DFT results

## (001)-oriented monoclinic PtAg2 surface (P2/m), 12.3 Å film
PBEsol results
electronic DOS in a window of about ±0.2 eV centered on the Fermi energy: 0.409 states/eV per atom

## Zr3TaSe8 (R-3m), sheet, 2 layers
LDA results
electronic DOS in a window of about ±0.2 eV centered on the Fermi energy: 0.359 states/eV per atom

## Mg3IrAu2 (P4/mmm), (101) surface, 15.0 Å film
LDA results
electronic DOS in a window of about ±0.2 eV centered on the Fermi energy: 0.409 states/eV per atom

## trigonal HfPd2P2 (P-3m1)
LDA results
electronic DOS in a window of about ±0.2 eV centered on the Fermi energy: 0.618 states/eV per atom

## Pd7Ni5, slab cut parallel to the (100) plane, about 11 Å thick, with Co for the outermost Ni
PBEsol results
electronic DOS in a window of about ±0.2 eV centered on the Fermi energy: 1.534 states/eV per atom
spin polarization ratio near the Fermi energy: -68.62 %
maximum site-projected spin moment: 2.090 μ_B

## trigonal BaCaAg2Zn2 (P-3m1)
LDA results
electronic DOS in a window of about ±0.2 eV centered on the Fermi energy: 0.618 states/eV per atom

## (110)-oriented tetragonal Ti5Pd3 surface (P4/mmm), 8.2 Å film
PBEsol results
electronic DOS in a window of about ±0.2 eV centered on the Fermi energy: 1.292 states/eV per atom

## V8Cr (I4/mmm), (100) surface, 4.4 Å film
PBEsol results
electronic DOS in a window of about ±0.2 eV centered on the Fermi energy: 0.969 states/eV per atom

## (100)-oriented tetragonal MgLa2Y surface (I-4m2), 4.9 Å film
vdW-DF-cx results
electronic DOS in a window of about ±0.2 eV centered on the Fermi energy: 1.613 states/eV per atom

## (10-10)-oriented hexagonal La6In2Al surface (P-62m), 14.6 Å film
HSE12s results
electronic DOS in a window of about ±0.2 eV centered on the Fermi energy: 1.221 states/eV per atom

## monoclinic ZrTaC2 (C2/m)
PBEsol results
electronic DOS in a window of about ±0.2 eV centered on the Fermi energy: 0.276 states/eV per atom

## (11-20)-oriented hexagonal Pd2AsTe surface (P-6m2), 4.0 Å film
HSEsol results
remark: doubtful
electronic DOS in a window of about ±0.2 eV centered on the Fermi energy: 0.579 states/eV per atom